{"formula": "Ag₂Cu₂Sn", "sg": "I4mm", "xc": "HSE06 hybrid DFT", "mean density of states in a window of roughly ±0.2 eV centred on EF [states/eV per atom]": 0.241}
{"formula": "Sc₂Ga", "sg": "I4/mmm", "xc": "r2SCAN meta-GGA", "calculated density [g cm⁻³]": 4.246, "mean nearest-neighbour (NN) spacing [Å]": 2.909, "unit-cell parameter a [Å]": 3.166, "unit-cell parameter c [Å]": 12.46, "⟨d⟩ from the Sc site to its 13 NNs [Å]": 3.191}
{"formula": "TeSe₂", "sg": "C2/m", "case": "under uniaxial strain of +1% in the [001] direction", "xc": "r²SCAN+D3(BJ)", "lowest ω_opt(Γ) (< 0 if imaginary) [cm^-1]": -81.03}
{"formula": "Ag₂ZnIn", "sg": "I-4m2", "xc": "DFT (PBEsol)", "average volume per atom [Å³/atom]": 17.3}
{"formula": "PbCdSn2S4", "sg": "P2/m", "xc": "DFT (PBEsol)", "Hill shear modulus [GPa]": 27.33, "Hill-averaged Young's modulus [GPa]": 71.82, "Voigt-Reuss-Hill Poisson ratio ν_VRH": 0.314, "longitudinal acoustic velocity (polycrystalline average) [km/s]": 4.055, "shear sound speed (polycrystalline) [km/s]": 2.112, "Debye characteristic temperature from elastic data [K]": 246.7}
{"formula": "CdAlAsSe", "sg": "R3m", "case": "-3% biaxial strain in the (0001) plane, other dimensions held", "xc": "MN12-L", "computed direct gap Eg,dir [eV]": 1.774}
{"formula": "Pd₂PtAl₃", "sg": "P4/mmm", "xc": "PET-OMat-S (machine-learned potential)", "C44 [GPa]": 77.17, "Voigt-Reuss-Hill Poisson ratio ν_VRH": 0.364}
{"formula": "B₄PAsSb₂", "sg": "I-42m", "case": "-1.5% (001) biaxial strain", "xc": "TM", "strain energy [meV/atom]": 5.889, "mean in-plane stress σ∥ (positive = tensile) [GPa]": -4.257}